rev-vdW-DF2//r²SCAN+rVV10 predicts that bis(cyclopentadienyl)cobalt adsorbed on a full inhibitor layer of acetylacetone (enol) (bound by Hacac → C5H7O2* + ½ H2; 2.5 per nm²) on bare ruthenium(0001) (1.57 nm² supercell) (remark: not checked against measurements) has a molecular adsorption energy (negative if bound) of -0.90 eV. r²SCAN+rVV10 predicts that bis(ethylcyclopentadienyl)ruthenium adsorbed on bare copper(110) (1.08 nm² supercell) (remark: crowded by its periodic images) has a molecular adsorption energy (negative if bound) of -1.32 eV. rev-vdW-DF2//r²SCAN+rVV10 predicts that tetrakis(dimethylamido)hafnium adsorbed on a full inhibitor layer of butanethiol (bound by BuSH → C4H9S* + H*; 3.6 per nm²), less one molecule per cell, on unpassivated (111)-oriented CoSi2 with a terminal Si-Co-Si trilayer (1.10 nm² supercell) (remark: not checked against measurements) has a molecular adsorption energy (negative if bound) of -0.99 eV. rev-vdW-DF2//r²SCAN+rVV10 predicts that H2 adsorbed on a full inhibitor layer of ethanol (bound by EtOH + OH* → C2H5O* + H2O; 5.7 per nm²) on native cobalt oxide, modelled as wurtzite CoO(0001) with 5.7 bridging OH/nm² (1.40 nm² supercell) (remark: r2SCAN+rVV10 missed its lab check on layers' densities and losses; includes a rearrangement of the surface; the reference surface relaxed to a lower form; this method nearly closes the oxide's gap) has a molecular adsorption energy (negative if bound) of -0.10 eV. optB88-vdW//r²SCAN+rVV10 predicts that HfCl4 adsorbed on a full inhibitor layer of pyridine (bound by pyridine → C5H4N* + ½ H2; 5.2 per nm²) on clean c-TaN(100), distorted (1.54 nm² supercell) (remark: not checked against measurements; its electronic state is in doubt; the ideal slab's distortion is peculiar to this cell; the reference layer relaxed to a lower form) has a molecular adsorption energy (negative if bound) of -0.49 eV. r²SCAN+rVV10 gives tetraisopropoxohafnium adsorbed on a full inhibitor layer of aniline (bound by aniline + OH* → C6H6N* + H2O; 4.2 per nm²) on a-HfO2 with an OH site density of 6.7 sites/nm² (1.19 nm² supercell) (remark: not checked against measurements; crowded by its periodic images; one patch of a glass that a learned potential made) a molecular adsorption energy (negative if bound) of -1.05 eV. optB88-vdW//r²SCAN+rVV10 predicts that hydridodimethylaluminium adsorbed on a full inhibitor layer of aniline (bound by aniline → C6H6N* + ½ H2; 4.5 per nm²) on clean (100)-oriented TiN surface (1.78 nm² supercell) (remark: not checked against measurements) has a molecular adsorption energy (negative if bound) of -0.60 eV. optB88-vdW//r²SCAN+rVV10 gives Mo(CO)6 adsorbed on a full inhibitor layer of trimethoxy(phenyl)silane (bound by SiPh(OMe)3 + H* → SiC8H11O2* + CH4O; 1.8 per nm²) on a-Al2O3 with an OH site density of 7.2 sites/nm² (1.11 nm² supercell) (remark: not checked against measurements; one patch of a glass that a learned potential made; the slab has a lower form) a molecular adsorption energy (negative if bound) of -0.77 eV. ωB97M-V//r²SCAN+rVV10 predicts that triisobutylaluminium adsorbed on a full inhibitor layer of (dimethylamino)trimethylsilane (bound by SiMe3(NMe2) + H* → SiC3H9* + C2H7N; 2.8 per nm²), less one molecule per cell, on amorphous SiO2 with 4.1 OH per nm² (1.45 nm² cell) (remark: not checked against measurements; one patch of a glass that a learned potential made; the slab has a lower form) has a molecular adsorption energy (negative if bound) of -1.23 eV. optB88-vdW//r²SCAN+rVV10 gives tetrakis(dimethylamido)hafnium adsorbed on a full inhibitor layer of aniline (bound by aniline → aniline*; 1.3 per nm²) on bare iridium(111) (1.59 nm² supercell) (remark: not checked against measurements) a molecular adsorption energy (negative if bound) of -1.36 eV. rev-vdW-DF2//r²SCAN+rVV10 gives MoO2Cl2 adsorbed on a full inhibitor layer of aniline (bound by aniline → C6H6N* + ½ H2; 3.5 per nm²) on W(110) with a (2×1) overlayer of 0.5 ML O in threefold hollow sites (1.70 nm² supercell) (remark: not checked against measurements) a molecular adsorption energy (negative if bound) of -0.33 eV. optB88-vdW//r²SCAN+rVV10 gives MoCl5 adsorbed on a full inhibitor layer of pyridine (bound by pyridine → C5H4N* + ½ H2; 4.2 per nm²), less one molecule per cell, on bare platinum(111) (1.67 nm² supercell) (remark: not checked against measurements; the inhibitors move aside, over an unknown barrier) a molecular adsorption energy (negative if bound) of -1.76 eV.